First-principles data

With r2SCAN+rVV10, we obtain for F30O6Te7 in R-3 an E_form of -2.00 eV per atom. With HSE, we obtain for Al3C4LuSi in P3m1 an E_form of -0.30 eV per atom.